DFT results

According to PBEsol on rescaled r2SCAN geometries, a freestanding NW (wire axis ∥ [001], D = 0.92 nm) of HfSi2 (hafnium disilicide) (space group Cmcm) (15 atoms per unit cell, composition Hf5Si10) (remark: not checked against measurements; partly reconstructed from the ideal cut) has an excess energy with respect to bulk at 0 K of 0.935 eV/atom and an excess energy normalized by the nominal surface area at 0 K of 2.16 J/m^2. At the r2SCAN level, a freestanding NW (wire axis ∥ [100], D = 1.02 nm) of Al3Ti (titanium trialuminide) (space group I4/mmm) (D0₂₂ phase, 20 atoms per 1D unit cell, Al15Ti5) (remark: not checked against measurements; magnetic here, unlike the bulk, perhaps spuriously) shows an excess energy with respect to bulk at 0 K of 0.757 eV/atom and an excess energy normalized by the nominal surface area at 0 K of 1.98 J/m^2. According to r2SCAN, a free-standing (101) slab, 1.88 nm thick, of Al3Hf (space group I4/mmm) (D0_22, 21-layer slab, both surfaces Al-terminated, cleavage plane 0.90 Å above the next Al plane) (remark: not checked against measurements; partly reconstructed from the ideal cut) has a per-atom excess energy E_exc vs. bulk (0 K, extra atoms vs. Al metal) of 0.171 eV/atom and a surface energy per nominal area at 0 K (excess atoms referenced to Al metal) of 1.51 J/m^2. At the r2SCAN level, a free-standing 0.42 nm thick (110) film of AuAl2 (space group Fm-3m) (2 atomic layers) (remark: not checked against measurements) shows an excess energy with respect to bulk at 0 K of 0.667 eV/atom and an excess energy normalized by the nominal surface area at 0 K of 1.26 J/m^2. At the RPBE on rescaled r2SCAN geometries level, a free-standing (001) slab, 1.43 nm thick, of Ru2Al3 (space group I4/mmm) (atomic layers: 10, termination: Al on Ru (both surfaces), as-cut outer layer spacing: 1.26 Å) (remark: not checked against measurements) shows an excess energy with respect to bulk at 0 K of 0.143 eV/atom and an excess energy normalized by the nominal surface area at 0 K of 1.18 J/m^2. According to PBEsol on rescaled r2SCAN geometries, a free-standing (110) slab, 2.39 nm thick, of ScAl (space group Pm-3m) (10-layer slab) (remark: not checked against measurements) has an excess energy with respect to bulk at 0 K of 0.143 eV/atom and an excess energy normalized by the nominal surface area at 0 K of 1.45 J/m^2. According to RPBE on rescaled r2SCAN geometries, a free-standing (100) slab, 3.15 nm thick, of OsAl (space group Pm-3m) (21-layer slab, Al-terminated on both sides) (remark: not checked against measurements) has a per-atom excess energy E_exc vs. bulk (0 K, extra atoms vs. Al metal) of 0.045 eV/atom and a surface energy per nominal area at 0 K (excess atoms referenced to Al metal) of 0.82 J/m^2. According to RPBE on rescaled r2SCAN geometries, a free-standing (112) slab, 1.43 nm thick, of Pt2Si (diplatinum silicide) (space group I4/mmm) (7-layer slab) (remark: not checked against measurements) has an excess energy with respect to bulk at 0 K of 0.162 eV/atom and an excess energy normalized by the nominal surface area at 0 K of 1.17 J/m^2. According to PBEsol on rescaled r2SCAN geometries, a free-standing (100) slab, 1.67 nm thick, of PtAl2 (platinum dialuminide) (space group Fm-3m) (11-layer slab, Al-terminated on both sides) (remark: not checked against measurements) has a per-atom excess energy E_exc vs. bulk (0 K, extra atoms vs. Al metal) of 0.183 eV/atom and a surface energy per nominal area at 0 K (excess atoms referenced to Al metal) of 1.43 J/m^2. According to PBEsol on rescaled r2SCAN geometries, a free-standing 1.34 nm thick (001) film of Cu3Al (space group Pmmn) (with the a axis shorter than b, 12 atomic layers, both faces Al/Cu-terminated and cut 0.77 Å above the next Cu layer) (remark: not checked against measurements) has an excess energy with respect to bulk at 0 K of 0.168 eV/atom and an excess energy normalized by the nominal surface area at 0 K of 1.51 J/m^2. At the r2SCAN level, a free-standing 0.87 nm diameter [010] nanowire of PdSi (space group Pnma) (14 atoms per repeat, as Pd7Si7) (remark: not checked against measurements) shows an excess energy with respect to bulk at 0 K of 0.747 eV/atom and an excess energy normalized by the nominal surface area at 0 K of 1.77 J/m^2.